{"formula": "fcc Cu Σ5 (001) twist grain boundary containing Zn", "case": "0.64 nm² per solute atom", "xc": "r2SCAN meta-GGA", "remark": "only its sign was checked against measurements", "Rice-Wang change in the work of separation per solute atom (negative if embrittling) (solute at its most stable site on either fracture surface) [eV]": -0.16, "change in the work of separation per area (solute at its most stable site on either fracture surface) [J/m²]": -0.04}
{"formula": "gas-phase reaction GaH3 + HF → GaH2F + H2", "xc": "ωB97M-V//PBE0-D3(BJ)", "reaction enthalpy at 298 K [kJ/mol]": -83.8, "Gibbs energy of reaction at 298 K and 1 bar [kJ/mol]": -81, "Gibbs energy of reaction at 500 K and 1 bar [kJ/mol]": -80, "Gibbs energy of reaction at 700 K and 1 bar [kJ/mol]": -79}